Computed values

Formula, Case, Theory, Remark, ⁷¹Ga quadrupolar coupling constant C_Q [MHz]
a-InGaZnO₄, "Ga atom (bonded to 5 O; 3.64 Å from the defect) at interstitial H (charge -1; as H on metal; nearest metals In at 1.7 Å, Ga at 2.4 Å, In at 2.6 Å, In at 3.1 Å and In at 3.2 Å)", HSE06 on r2SCAN geometries, such values missed their lab check; a learned potential made the glass; usually not the lowest form at this charge, -22.5